Formula	Space group	Case	Functional	Remark	Result
gaseous Sn(tBu)(NMe2)2	-	name: (tert-butyl)bis(dimethylamido)tin	G0W0@ωB97X-D3(BJ)//ωB97X-D3(BJ)	not checked against measurements	binding energy of occupied level 19 (counted from the highest, with levels of like energy grouped) 16.5 eV; binding energy of occupied level 20 (counted from the highest, with levels of like energy grouped) 17.9 eV; binding energy of occupied level 21 (counted from the highest, with levels of like energy grouped) 19.7 eV; binding energy of occupied level 22 (counted from the highest, with levels of like energy grouped) 20.0 eV; binding energy of occupied level 23 (counted from the highest, with levels of like energy grouped) 22.3 eV; binding energy of occupied level 24 (counted from the highest, with levels of like energy grouped) 22.6 eV
the reaction N2* → 2 N* on Ir(211) precovered with 9.1 NH per nm²	-	1.09 nm² cell	r²SCAN+rVV10//rev-vdW-DF2	not checked against measurements; the layer rearranges into a higher form than its reference, and a lower one may exist	reaction energy (each species adsorbed separately) 1.53 eV
cubic ordered Mg0.25Zn0.75Se	P-43m	Ga_Zn defect, an ordered alloy	DD-RSH-CAM	a lower state may be missing; this method missed its lab check	transition level above valence band (+1/-1) 3.15 eV; transition level below conduction band (+1/-1) 0.22 eV
N vacancy near the interface of Si3N4 on the polar faces of Al0.25Ga0.75N	-	1.4 Å into the amorphous Si3N4 from interface 2, the N face, (000-1), of Al0.25Ga0.75N against Si3N4, total charge +1, reaction: the N vacancy + H2 → 2 H on its cations	HISS	one path at one site in one model; the bonds that change differ from those named; the reactants have a lower arrangement; not checked against measurements	forward barrier 0.81 eV; reaction energy (final less initial state) -0.58 eV
hydroxylated α-phase Al2O3(0001) at 5.1 terminal plus 5.1 bridging OH per nm²	-	reaction O-H* + WF6 → O-WF5* + HF (first ligand exchange), 1.37 nm² cell	r²SCAN+rVV10	-	length of the new W-O bond in the product 1.80 Å
a free-standing (011) film of 8 cation layers cut from polar orthorhombic (Pca21) HfO2	-	polar axis c, bare	r²SCAN+rVV10	the same calculation in HSE06 missed its lab check; it may have no barrier to the lower form; only metastable; the k-mesh can miss a band edge	ionisation energy (from the bulk band edge, polarization's positive face) 5.32 eV; ionisation energy (from the bulk band edge, polarization's negative face) 7.38 eV
low quartz (silica)	-	nearest-neighbor S_O–B_Si pair, charge +2, spin 1/2, about C1 symmetry, nucleus: O with 1 S at 1.58 Å and 1 Si at 1.74 Å, 1.58 Å from the atom with the most spin	PBEsol on HSE06 geometries	-	isotropic ¹⁷O hyperfine coupling a -11.1 MHz; axial ¹⁷O hyperfine coupling b (A∥ = a + 2b) -33.2 MHz; quadrupole coupling eQVzz/h of ¹⁷O -9.04 MHz; net spin on the atom (in its Voronoi cell) 0.191 electrons
amorphous Si3N4 with 4.3 NH2 and 4.3 NH per nm²	-	reaction NH2* + H2O2 → OOH* + NH3 (surface group's replacement), 1.16 nm² cell	r²SCAN+rVV10	not checked against measurements; one patch of a glass that a learned potential made	adsorption energy before reaction (negative if bound) -1.07 eV; reaction energy (from the separated reactants to the separated products, at the best site found) -0.77 eV
AlN(0001) with a 3:4 ratio of adsorbed F to top-layer Al	-	C atom (bonded to H and 2 C) of intact adsorbed acetylacetone (enol), coverage 1.00 per nm²	PBEsol ΔSCF on r²SCAN+rVV10 geometries	not checked against measurements; the slab has an unscreened polarization field; a bond of the surface opens	core-level C 1s binding-energy shift (relative to C bonded to H and 2 C in gaseous Hacac) 0.68 eV
free-standing (001) slab of polar orthorhombic (Pca21) ZrO2 with 6 cation layers	-	polar axis c, 1×2 cell, with 2 × (OH⁻ added on the positive face and H⁺ added on the negative face), doped with 2 Sm for Zr and 1 O vacancy per 53 Å² cell, dopants in the outermost cation layer at the polarization's positive face	PBEsol on r²SCAN+rVV10 geometries	the same calculation in r2SCAN+rVV10 missed its lab check; includes a lasting rearrangement of the host; the doped film is only metastable with the dopants in the middle; includes a rearrangement of a face with the dopants in the middle	segregation energy from the film's middle (negative if favorable) -0.277 eV per Sm
In-Ga-Zn oxide (amorphous, 4:1:1 metal atomic ratio)	-	O atom (bonded to 3 In and 1 Zn; 3.38 Å from the defect) at interstitial H (charge -1; as a hydroxyl; nearest metals In at 2.6 Å, In at 2.7 Å, In at 2.7 Å, In at 2.7 Å and In at 2.7 Å)	r2SCAN	not checked against measurements; a learned potential made the glass; the structure isn't a minimum in HSE06; it may ionize in a larger cell; metals trap two of the electrons, and in HSE06 such forms are almost never as stable as charge +1; without the cell's charged background, about 0.2 eV higher per unit of positive charge; with the core hole its sign may differ	initial-state O 1s binding-energy shift (relative to its element's mean in the defect-free film) 0.11 eV; initial-state O 1s binding-energy shift (relative to the same atom without the defect) -0.04 eV
ferroelectric Pca2_1 ZrO2(111) film sandwiched between Ru(0001) electrodes under short-circuit conditions	-	6 cation planes thick, hcp Ru strained to fit the film, abrupt single-domain model, polarization counted from cubic fluorite, with 1/2 O removed for each outermost cation at its top interface, polarized toward the top interface	TASK on r²SCAN+rVV10 geometries	not checked against measurements	out-of-plane electric field in the film (negative if it opposes the polarization) -1.0 MV/cm
c-boron arsenide	-	Ni_B defect, net spin 3 μB at charge 0 and 2 μB at charge -1	r2SCAN	-	mass-weighted displacement ΔQ between the charge states (0/-1) 1.88 amu^½ Å; largest displacement of an atom between the charge states (0/-1) 0.13 Å
additional He atom in a-MoN	-	in one cell, at the highest saddle of the easiest endless path, with nearby atoms Mo 1.77, N 1.93, Mo 2.24 Å away, without zero-point energy	r2SCAN	not checked against measurements; for H in metallic glasses such barriers are mostly above the measured ones; a learned potential made the glass	activation energy of permeation (per atom, from He gas) 4.20 eV; activation energy of diffusion 3.09 eV
GeTe	R3m	polar rhombohedral structure, in tension along [10-1-1], other stresses relaxed	PBEsol	-	true tensile stress (at 1% tensile strain) 0.68 GPa; true tensile stress (at 2.5% tensile strain) 1.54 GPa; true tensile stress (at 5% tensile strain) 2.56 GPa; true tensile stress (at 7.5% tensile strain) 3.15 GPa; true tensile stress (at 10% tensile strain) 3.42 GPa; true tensile stress (at 12.5% tensile strain) 3.44 GPa
c-indium(III) oxide	-	nearest-neighbor Zn_In–W_In pair, in its lowest form at each charge	HSE06	not checked against measurements	relaxation volume (charge +2, Fermi level at the valence band top) -3.6 Å³; relaxation volume (charge +2, Fermi level at the conduction band bottom) 8.3 Å³; slope of the formation energy with tensile biaxial strain in the (001) plane (charge +2, Fermi level at the valence band top, minimum over orientations) 6 meV/%; slope of the formation energy with tensile biaxial strain in the (001) plane (charge +2, Fermi level at the valence band top, maximum over orientations) 62 meV/%; slope of the formation energy with tensile strain under uniaxial stress along [110] (charge +2, Fermi level at the valence band top, minimum over orientations) -15 meV/%; slope of the formation energy with tensile strain under uniaxial stress along [110] (charge +2, Fermi level at the valence band top, maximum over orientations) 31 meV/%
amorphous SiO_x network with stoichiometry x = 1.5 (represented by Si44O66)	-	reaction Si-O + HCl → Si-Cl + H-O of one molecule with one Si-O bond, at one 1.63 Å bond picked for a low product, with the attacked Si bonded to 4 O, and the leaving O to 2 Si at an angle of 153° to the bond	r²SCAN on r²SCAN+rVV10 geometries	not checked against measurements; the glass is a bond-switching model	energy of the molecule beside the bond before it reacts (relative to the free gas and the empty glass) 0.19 eV
gaseous Nb(SiH3)F4	-	name: tetrafluoro(silyl)niobium	binary-encounter-Bethe (BEB) theory on G0W0 levels//ωB97X-D3(BJ)	not checked against measurements	electron-impact ionization rate coefficient (Maxwellian electrons, kT = 2 eV) 1.5e-16 m³/s; electron-impact ionization rate coefficient (Maxwellian electrons, kT = 3 eV) 1.5e-15 m³/s; electron-impact ionization rate coefficient (Maxwellian electrons, kT = 5 eV) 1.2e-14 m³/s; electron-impact ionization rate coefficient (Maxwellian electrons, kT = 10 eV) 7.4e-14 m³/s
perovskite SrZrO3 with 1 Y for Zr and 1 Nb for Zr in 8 formula units	-	lowest arrangement found, stress-free, space group P-1, pseudocubic axes a ≤ b ≤ c, single domain at 0 K and fixed strain	PBEsol	the same calculation in r2SCAN+rVV10 missed its lab check	lowest principal static permittivity 35.2; middle principal static permittivity 63.0; highest principal static permittivity 72.6
CO2 adsorbed on Ru(10-15) precovered with 8.9 CO per nm²	-	1.35 nm² cell	rev-vdW-DF2	this method missed its lab check on clean surfaces; the layer rearranges into a higher form than its reference, and a lower one may exist; the search may have missed a lower arrangement of the layer	adsorption energy (negative if bound) -0.42 eV; change in adsorption energy from the clean surface (positive if weaker) 0.78 eV
P63mc ZnO containing 1.2×10²¹ cm⁻³ of As_Zn substitutional defects (2.78% of Zn sites)	-	periodic array of neutral dopants, at the undoped r2SCAN lattice, site symmetry m, no spin-orbit coupling	LAK on r²SCAN geometries	the same calculation in HSE06 missed its lab check; another form is close in energy, and other methods may prefer it	rise of the absorption edge (undoped host with as many electrons in rigid bands) 1.319 eV; optical effective mass (undoped host with as many electrons in rigid bands) 0.469 m_e; unscreened plasma energy (undoped host with as many electrons in rigid bands) 1.86 eV
CH3CH2I* dissociation to CH2CH2I* + H* on PF3/Rh(111) with 3.0 PF3 species/nm²	-	1.01 nm² cell	rev-vdW-DF2	this method missed its lab check on clean surfaces' barriers; an adsorbed state may be short-lived; further bonds break past the saddle	reverse activation barrier from the separately adsorbed products 0.51 eV
an O vacancy near the interface of amorphous ZrO2 on amorphous SiO2	-	0.3 Å into the amorphous SiO2 from interface 2, at a site bonded to 1 Si + 2 Zr, Fermi level at the VBM of amorphous ZrO2, against O2 molecules	r2SCAN	one site in one model; includes a wider rearrangement of the stack; not checked against measurements	formation energy (charge +2) -1.03 eV
GaN(10-10) with every surface Ga capped by one NH2 and every surface N by one H	-	reaction N-H* + AlMe3 → N-AlMe2* + CH4 (first ligand exchange), 0.99 nm² cell	rev-vdW-DF2//r²SCAN+rVV10	r2SCAN+rVV10 missed its lab check on barriers	activation barrier (from the adsorbed state) 1.10 eV; transition-state energy (relative to the separated reactants) -0.25 eV; reverse barrier (from the adsorbed products) 1.82 eV